## ZrSeS2, V substituting for Zr (next to 4 S and 4 Se) in a sheet, 1 in 8
DFT-r2SCAN results
a-axis lattice constant: 3.661 angstrom
cell parameter along the b axis: 5.271 angstrom
thickness d from the bottommost to the topmost atom: 6.221 angstrom
avg. dopant–NN distance (8 neighbors): 2.602 angstrom
per-atom area change ΔA/A_0: -1.429 %

## Ge11Si (space group P3m1)
DFT-PBE results
a-axis lattice constant: 4.040 angstrom
cell length c: 19.98 angstrom

## wurtzite GeSi, arsenic incorporated on the germanium sublattice (As_Ge), 1 in 18
DFT-PBE results
a-axis lattice constant: 3.961 angstrom
cell length c: 6.510 angstrom
avg. dopant–NN distance (4 neighbors): 2.463 angstrom
change in average atomic volume: 0.196 %

## TaWGeSi3 (space group Amm2), Sb substituting for Si (next to 5 Si, 2 Ta and 3 W), 1 in 18
DFT-PBEsol results
a-axis lattice constant: 4.637 angstrom
cell parameter along the b axis: 4.635 angstrom
cell length c: 8.095 angstrom
avg. dopant–NN distance (10 neighbors): 2.762 angstrom
change in average atomic volume: 1.732 %